Simulation summary

According to LDA, the (11-20) surface of Sc3S2 (R-3m) (3.6 Å film) (remark: doubtful: it includes the strain energy of another functional's geometry) has a surface energy per unit area of 1.4 J/m^2.
At the r2SCAN level, a Ti substitutional on Al (Ti_Al) in WAlO4 (C2/m) (1 in every 8 substituted) shows a cell length a of 9.195 Å, a lattice parameter b of 5.695 Å, a lattice constant c of 4.598 Å and a per-atom volume change ΔV/V_0 of 1.280 %.